Crystal, Method, Remark, Standard deviation of the (+1/-1) charge transition level over sites [eV]
Cl on O's site in amorphous InGaZnO4 of low density (5.53 g/cm³), DD-PBE0, "a learned potential made the glass; not checked against measurements; some of its traps are shallow in r2SCAN, and may ionise in a larger cell", 0.11